DFT results

1. CrBO₃ (R3̄c): r2SCAN maximum local moment m_max 2.43 Bohr magnetons, saturation magnetic polarisation Js 0.00 T, magnetic energy difference ΔE = E_other − EFM (lowest-energy other order) 0.0 meV per magnetic atom
2. LiBCO₄ (I4̄): r2SCAN ρ 2.95 g/cm^3, atomization energy per atom 5.75 eV atom⁻¹
3. tetragonal Mn₂B (I4/mcm): r²SCAN, by a search for non-collinear orders net magnetic moment (non-collinear calculation) 0.00 μB per formula unit
4. LiZnTeCl (Pca2₁): HSE06 calculated energy gap 3.5 eV
5. RbAgSe (P6₃/mmc): r²SCAN+rVV10 ρ 5.23 g/cm^3, energy above the lowest-energy combination of other phases -21 meV/atom, atomization energy per atom 3.03 eV atom⁻¹
6. ThPt₅Ge (R3̄), spin-restricted: r2SCAN ρ 17.06 g/cm^3, atomization energy per atom 6.34 eV atom⁻¹, DOS(EF) 0.37 per eV per atom
7. LiY3Mn3Ge2 (P-62m): r2SCAN E_f -0.5 eV atom⁻¹
8. CdV₂O₄ (I4₁/a): r²SCAN+U calculated energy gap 1.4 eV
9. RbNiAlF₇ (P4mm): r2SCAN ρ 3.78 g/cm^3, atomization energy per atom 4.46 eV atom⁻¹, DOS(EF) 0.07 per eV per atom
10. KCaP (F4̄3m): r²SCANh magnetic moment 0.0 μ_B/atom
11. ThTeI₂ (Pnma): r²SCAN+D4 (remark: the crystal is unstable) reaction energy for loss of iodine as a solid -0.23 eV atom⁻¹
12. SrSnN2 (R-3m): DD-r²SCANH with spin-orbit coupling smallest vertical gap relative to the band gap Eg, both from DD-r2SCANH 0.00 eV
13. CaLaNiN2 (Cmcm): r2SCAN maximum local moment m_max 0.35 Bohr magnetons, saturation magnetic polarisation Js 0.06 T, spin polarization ratio at the Fermi energy (absolute value) 18 %, magnetic energy difference ΔE = E_other − EFM (lowest-energy other order) 0.0 meV per magnetic atom
14. Rb₂MnCl₅ (Cmc2₁): r²SCAN+U E_f -1.8 eV atom⁻¹
15. V₄O₇ (I4̄): PBE ρ 3.48 g/cm^3, energy above the lowest-energy combination of other phases 220 meV/atom, atomization energy per atom 6.06 eV atom⁻¹, DOS(EF) 0.33 per eV per atom; vs lab value: V4O7 (triclinic, P-1): cohesive energy 6.0567 eV per atom (0 K)
16. Li₂VI₄ (Cmmm): r²SCAN+rVV10 E_f -1.1 eV atom⁻¹
17. LiV2O4 (Fd-3m): r²SCAN+U ρ 4.11 g/cm^3, energy above the lowest-energy combination of other phases 24 meV/atom, DOS(EF) 0.07 per eV per atom
18. K₂O (I4₁/amd): HSE06 magnetic moment 0.0 μ_B/atom
19. Na₄NH₂(NH₂) (Cm): an optimally tuned hybrid calculated energy gap 3.5 eV
20. BaPb₂F₆ (P4mm): r2SCAN ρ 6.91 g/cm^3, energy above the lowest-energy combination of other phases 52 meV/atom, atomization energy per atom 4.49 eV atom⁻¹
21. ordered Cs₀.₅Rb₀.₅Te (P6̄2m): r2SCAN ρ 3.80 g/cm^3, energy above the lowest-energy combination of other phases 19 meV/atom, atomization energy per atom 2.53 eV atom⁻¹
22. TcRhGeAs (P2₁/m): r2SCAN E_f -0.4 eV atom⁻¹
23. RbI (Cmcm): PBE E_f -1.5 eV atom⁻¹; vs lab value: RbI (Fm-3m): formation enthalpy -328 kJ/mol (298 K)
24. Li₄CrBr₆F (F4̄3m): r²SCAN+U E_f -1.7 eV atom⁻¹